{"compound": "Mo2C", "space_group": "Pbcn", "system": "Nb impurity, chemical-potential range limited by precipitation of the pure elements or by vacancies forming spontaneously, without other compounds as competing phases", "method": "PBEsol on r2SCAN geometries", "remark": "the same calculation in r2SCAN missed its lab check", "equilibrium activation energy for diffusion by the Mo vacancy mechanism, relative to its most stable site (Mo-rich limit) [eV]": 5.64, "activation energy for Mo-vacancy-mediated diffusion at equilibrium under C-rich conditions, referenced to the most stable site [eV]": 5.34}
{"compound": "Mo3Al", "space_group": "Pm-3n", "system": "In impurity, chemical-potential range limited by precipitation of the pure elements or by vacancies forming spontaneously, without other compounds as competing phases", "method": "DFT-r2SCAN", "remark": "this method missed its lab check; this route is in doubt", "equilibrium activation energy for diffusion by the Mo vacancy mechanism, relative to its most stable site (Mo-rich limit) [eV]": 7.53, "activation energy for Mo-vacancy-mediated diffusion at equilibrium under Al-rich conditions, referenced to the most stable site [eV]": 5.82}
{"compound": "Mo3Si", "space_group": "Pm-3n", "system": "Pt impurity, chemical-potential range limited by precipitation of the pure elements or by vacancies forming spontaneously, without other compounds as competing phases", "method": "optB86b-vdW on r2SCAN geometries", "remark": "the same calculation in r2SCAN missed its lab check; this route is in doubt", "equilibrium activation energy for diffusion by the Mo vacancy mechanism, relative to its most stable site (Mo-rich limit) [eV]": 5.49, "activation energy for Mo-vacancy-mediated diffusion at equilibrium under Si-rich conditions, referenced to the most stable site [eV]": 3.46}
{"compound": "MoP", "space_group": "P-6m2", "system": "Y impurity, chemical-potential range limited by precipitation of the pure elements or by vacancies forming spontaneously, without other compounds as competing phases", "method": "DFT-r2SCAN", "remark": "this method missed its lab check; this route is in doubt", "equilibrium activation energy for diffusion by the Mo vacancy mechanism, relative to its most stable site (Mo-rich limit) [eV]": 6.10, "activation energy for Mo-vacancy-mediated diffusion at equilibrium under P-rich conditions, referenced to the most stable site [eV]": 4.69}